DFT results

At the WC level, the (001) face of Sc2Ti2Sn2N (I4/mmm) (7.4 Å thick layer) shows a surface energy per unit area of 0.83 J/m^2.
At the DD-RSH-CAM level, a neutral Ge-on-Zn antisite defect (Ge_Zn) (4-fold site) in ordered Zn2Sn0.5Ge0.5O4 (C2/m) (supercell of 28 atoms) (remark: doubtful) shows a calculated largest energy gap near the Fermi level of 1.883 eV.
At the HSE06 level, the (110) face of Hf2TaNi (P4/mmm) (11.0 Å thick layer) shows a density of states within about 0.2 eV of the Fermi energy of 0.738 states/eV per atom.
According to PET-OMat-S (machine-learned potential), Cu substituting for Zn (Cu_Zn) in zinc dioxide (Pa-3) (1 out of 16) has an energy of substitution of 1.85 eV.
According to WC, Cu3InTiSe4 (P-43m) has a calculated Eg of 1.20 eV.
At the LDA level, the (110) face of AuSnInSe3 (Cmcm) (11.5 Å thick layer) shows an E_vac − E_CBM of 4.93 eV.
According to LDA, Mn substituting for Ir in Mg4IrPtSn2 (P-6m2) (1 in 4) (remark: doubtful) has a M_tot per cell of 2.021 Bohr magnetons.
According to GGA-PBEsol, an Er-on-Pb substitution in galena (lead sulfide) (#225) (1 of 16 replaced) has an energy of substitution of -3.24 eV.
At the r²SCAN level, vanadium substituting for Nb in L12 NbRu3 (1 out of 8) shows an energy of substitution of 0.28 eV.
According to N12, Ru substituting for Pt (Ru_Pt) in Cu3Au-type PtCu3 (1 out of 8) has a density of states within about 0.4 eV of the Fermi energy of 0.524 states/eV per atom, a spin polarization near the Fermi level of -3.40 %, a M_tot per cell of 0.739 Bohr magnetons and a maximum spin magnetic moment on a single atom of 0.487 Bohr magnetons.
At the vdW-DF3-opt2 level, a slab cut parallel to the (100) plane of HfGeTe (approximately 10 Å thick, with Si on the outermost Ge sites) shows a density of states within about 0.2 eV of the Fermi energy of 0.349 states/eV per atom.
According to r²SCAN, ThNiAl (P-62m) has a calculated Eg of 0.00 eV.